Computed values

Q: What does r²SCAN give for an In atom (neighbours O at 2.04, 2.08, 2.13, 2.16 and 2.18 Å; nearest metal Zn at 3.01 Å; 4.5 Å from the defect) at interstitial H (charge 0; as H on metal; nearest metals Zn at 1.7 Å, Ga at 3.0 Å, Zn at 3.4 Å, In at 3.4 Å and In at 3.5 Å) in amorphous InGaZnO_x (In/Ga/Zn molar ratio 2/1/2) (remark: a learned potential made the glass; the structure isn't a minimum in HSE06; this method's Ga and In couplings were 30 to 70% too small in two measured radicals; the isotropic part lacks core polarization; this form is never the stable one in HSE06)?
A: The A$_{iso}$(¹¹⁵In) is -35.5 MHz, the A$_{min}$(¹¹⁵In) (hyperfine principal value of smallest magnitude) is -32.4 MHz, the principal value of A(¹¹⁵In) with the second-largest magnitude is -36.7 MHz and the ¹¹⁵In A-tensor principal value (largest by absolute value) is -37.5 MHz.

Task: estimate the HSE06 on r²SCAN geometries result for an In atom (neighbours O at 2.00, 2.06, 2.12 and 2.12 Å; nearest metal Ga at 3.11 Å; 4.31 Å from the defect) at an O vacancy (charge +1; the missing O was bonded to 2 In and 2 Zn; nearest metals In at 2.2 Å, Zn at 2.4 Å, In at 2.5 Å, Zn at 2.6 Å and Ga at 3.7 Å) in underdense amorphous InGaZnO$_4$ of density 5.24 g/cm³ (remark: not checked against measurements; a learned potential made the glass; this method's Ga and In couplings were 30 to 70% too small in two measured radicals; the isotropic part lacks core polarization; this form is never the stable one in HSE06).
Answer: A$_{iso}$(¹¹⁵In) 80.0 MHz, A$_{min}$(¹¹⁵In) (hyperfine principal value of smallest magnitude) 76.8 MHz, principal value of A(¹¹⁵In) with the second-largest magnitude 77.0 MHz and ¹¹⁵In A-tensor principal value (largest by absolute value) 86.3 MHz